First-principles data

Task: estimate the RPBE result for H diffusion along the Σ9 (114)[1-10] symmetric tilt grain boundary in fcc Rh (remark: the same calculation in r2SCAN missed its lab check).
Answer: E_seg relative to the most stable bulk Rh site (negative = bound) -0.17 eV